Computed values

LaCu2Zn (P63/mmc) by DFT (r2SCAN) -> R(450 nm) 50 %, R(550 nm) 57 %, R(633 nm) 67 %, R(650 nm) 69 %
Ca₂MgFeSi₄O₁₂ (C2) by hybrid DFT (HSE06) -> maximum absolute site-projected moment within Fe spheres 3.48 μ_B